TaZr2Hf3N6 (space group P3m1, No. 156)
functional: HSE06 hybrid DFT
density of states N(E) averaged over approximately E_F ± 0.4 eV: 0.226 states/eV per atom

In2Ba4O (space group P2_1/m, No. 11), N_{O} center, on 1 of 4 sublattice sites
functional: HSE06 hybrid DFT
density of states N(E) averaged over approximately E_F ± 0.4 eV: 0.610 states/eV per atom

CaNi3Si2 (space group P6/mmm), Zn substituting for Si, 1 in 12
functional: HSE06 hybrid DFT
density of states N(E) averaged over approximately E_F ± 0.4 eV: 0.417 states/eV per atom

Pd5S2 (space group P-1, No. 2)
functional: GGA-PBEsol
density of states N(E) averaged over approximately E_F ± 0.4 eV: 0.600 states/eV per atom

In5NAs3Sb (space group Cm, No. 8)
functional: GGA-PBEsol
density of states N(E) averaged over approximately E_F ± 0.4 eV: 0.107 states/eV per atom

Bi2RuZr6 (space group P31m, No. 157), Ta_{Zr} center (13-fold site), on 1 of 18 sublattice sites
functional: r2SCAN+SOC
density of states N(E) averaged over approximately E_F ± 0.4 eV: 0.825 states/eV per atom

Cu8Al3 (space group C2/m)
functional: r2SCAN meta-GGA
density of states N(E) averaged over approximately E_F ± 0.4 eV: 0.264 states/eV per atom

La2Pd3AlSi4 (space group P-4m2)
functional: GGA-PBEsol
density of states N(E) averaged over approximately E_F ± 0.4 eV: 0.336 states/eV per atom

full-Heusler AlFeCo2, Ge_{Al} center, on 1 of 8 sublattice sites
functional: HSEsol
remark: doubtful
density of states N(E) averaged over approximately E_F ± 0.4 eV: 0.283 states/eV per atom
spin polarisation of the electronic states near the Fermi level: -5.71 %

GaPt6La2 (space group C2/m, No. 12)
functional: HSE06 hybrid DFT
density of states N(E) averaged over approximately E_F ± 0.4 eV: 0.282 states/eV per atom

4Hc-tantalum(IV) selenide, I_{Se} center (site 2 of 4), on 1 of 24 sublattice sites
functional: HSE06+D3(BJ)
density of states N(E) averaged over approximately E_F ± 0.4 eV: 0.535 states/eV per atom

RuMnLaP2 (space group I-4m2, No. 119), V_{La}[0] center, 25-site supercell
functional: GGA-PBEsol
density of states N(E) averaged over approximately E_F ± 0.4 eV: 0.726 states/eV per atom

NiAs-type aluminium arsenide, Na_{Al} center, x_Na = 2.78%
functional: GGA-PBEsol
density of states N(E) averaged over approximately E_F ± 0.4 eV: 0.288 states/eV per atom

ZrPdIn5 (space group P4/mmm), neutral In interstitial, 28-atom cell
functional: r2SCAN+SOC
density of states N(E) averaged over approximately E_F ± 0.4 eV: 0.466 states/eV per atom

NiAs-type CuSn
functional: mBEEF
density of states N(E) averaged over approximately E_F ± 0.4 eV: 0.305 states/eV per atom

Mn3Ga (space group P21/m), Pb substituting for Ga, 1 in 8
functional: GGA-PBEsol
remark: doubtful
density of states N(E) averaged over approximately E_F ± 0.4 eV: 1.100 states/eV per atom
spin polarisation of the electronic states near the Fermi level: -1.24 %
cell spin magnetic moment: 0.379 Bohr magnetons
largest on-site spin moment: 2.488 Bohr magnetons